* wurtzite GaN [P63mc], In on Ga's site next to a vacancy of Ga, net spin 1 μB at charge -2 and 0 μB at charge -3: DD-r²SCAN configuration coordinate displacement ΔQ for the -2/-3 transition 1.72 amu^½ Å, largest atom displacement on changing charge state, -2/-3 0.09 Å
* diamond cubic silicon, Ga_Si-Sn_Si associate, overall spin moment 1 μB when the defect charge is 0, 0 μB when it is -1: HSE06 (remark: the pair isn't bound at some charges) configuration coordinate displacement ΔQ for the 0/-1 transition 1.36 amu^½ Å, largest atom displacement on changing charge state, 0/-1 0.07 Å
* near-interfacial O_i defect in the SiO2-on-4H-SiC(11-20) structure, 1.7 Å into the 4H-SiC from interface 2, bonded to 3 Si at charge +2, bonded to 1 C + 1 Si at charge -2: HSE06 (remark: one site in one model; includes a wider rearrangement of the stack; the defect moves or rebonds away from this site; not converged with the cell's size; this method missed its lab check; includes rebonding) configuration coordinate displacement ΔQ for the +2/0 transition 10.8 amu^½ Å
* sapphire (alumina), Ge_Al center, overall spin moment 1 μB when the defect charge is -2, 0 μB when it is -3: r2SCAN (remark: one charge is never the lowest (negative U)) configuration coordinate displacement ΔQ for the -2/-3 transition 3.34 amu^½ Å, largest atom displacement on changing charge state, -2/-3 0.57 Å
* hexagonal lanthanum oxide [P-3m1], Cr_La center, overall spin moment 1 μB when the defect charge is +4, 0 μB when it is +3: HISS (remark: an unsure charge correction) configuration coordinate displacement ΔQ for the +4/+3 transition 3.59 amu^½ Å, largest atom displacement on changing charge state, +4/+3 0.26 Å
* β-silicon nitride, C_Si-V_N associate, N sublattice position coordinated by 3 Si atoms, mean separation 1.74 Å, total spin magnetization 0 μB (charge state -1), 1 μB (charge state -2), metastable state of the -2 defect: DD-r²SCAN configuration coordinate displacement ΔQ for the -1/-2 transition 1.91 amu^½ Å, largest atom displacement on changing charge state, -1/-2 0.25 Å
* Al vacancy in the near-interface region of Si3N4 on polar-face Al0.25Ga0.75N, d = 5.8 Å from interface 1 on the Al0.25Ga0.75N side, metal-polar Al0.25Ga0.75N (0001) contacting Si3N4, 4×N coordination: HSE06 (remark: one site in one model; the defect moves or rebonds away from this site; this method missed its lab check; includes rebonding) configuration coordinate displacement ΔQ for the +3/0 transition 11.4 amu^½ Å
* cubic carbon [Fd-3m], B_C-H_i associate, overall spin moment 0 μB when the defect charge is 0, 1 μB when it is -1: DD-r²SCAN (remark: the pair isn't bound at some charges) configuration coordinate displacement ΔQ for the 0/-1 transition 2.48 amu^½ Å, largest atom displacement on changing charge state, 0/-1 1.18 Å
* rutile titanium dioxide, Tc_Ti center, overall spin moment 0 μB when the defect charge is +3, 1 μB when it is +2: r2SCAN (remark: depends on the cell's size) configuration coordinate displacement ΔQ for the +3/+2 transition 1.35 amu^½ Å, largest atom displacement on changing charge state, +3/+2 0.09 Å
* 4H-silicon carbide [P63mc], Sc_Si-V_C associate, on a hexagonal C lattice site and a quasi-cubic Si lattice site, total spin moment 0 μB in the -1 charge state and 1 μB in the -2 charge state: HSE06 (remark: the spin is unsure) configuration coordinate displacement ΔQ for the -1/-2 transition 1.33 amu^½ Å, largest atom displacement on changing charge state, -1/-2 0.12 Å
* wurtzite aluminum nitride [P63mc], B_Al-V_N associate, M_tot = 1 μ_B at q = -2, M_tot = 0 μ_B at q = -3, metastable state at q = -2: HSE06 (remark: it has rearranged away from the named sites; one charge is never the lowest (negative U); the same atoms are lower as another defect) configuration coordinate displacement ΔQ for the -2/-3 transition 1.98 amu^½ Å, largest atom displacement on changing charge state, -2/-3 0.27 Å
* rutile SnO2 [P42/mnm], Zn on Sn's site, net spin 1 μB at charge -1 and 0 μB at charge -2: HISS configuration coordinate displacement ΔQ for the -1/-2 transition 3.41 amu^½ Å, largest atom displacement on changing charge state, -1/-2 0.18 Å
* monoclinic zirconia, Au_Zr center, overall spin moment 0 μB when the defect charge is +1, 1 μB when it is 0: DD-r²SCAN (remark: one charge is never the lowest (negative U)) configuration coordinate displacement ΔQ for the +1/0 transition 4.10 amu^½ Å, largest atom displacement on changing charge state, +1/0 0.70 Å
* monoclinic gallium oxide, Ca_Ga-V_Ga associate, at Ga sites with 4 O neighbors (average 1.84 Å) and 6 O neighbors (average 2.00 Å), spin moment 1 μB in the +1 charge state and 2 μB in the 0 charge state: r2SCAN (remark: the same atoms are lower as another defect; the spin is unsure; may be a broken-symmetry spin state) configuration coordinate displacement ΔQ for the +1/0 transition 2.67 amu^½ Å, largest atom displacement on changing charge state, +1/0 0.36 Å
* zinc-blende SiGe [F-43m], C on Si's site next to a vacancy of Ge, an ordered alloy, net spin 1 μB at charge -1 and 0 μB at charge -2: DD-r²SCAN (remark: the same atoms are lower as another defect) configuration coordinate displacement ΔQ for the -1/-2 transition 1.58 amu^½ Å, largest atom displacement on changing charge state, -1/-2 0.21 Å
* wurtzite zinc oxide [P63mc], Bi_Zn center, overall spin moment 0 μB when the defect charge is +3, 1 μB when it is +2: r2SCAN (remark: one charge would lose its carrier to a band) configuration coordinate displacement ΔQ for the +3/+2 transition 5.76 amu^½ Å, largest atom displacement on changing charge state, +3/+2 0.60 Å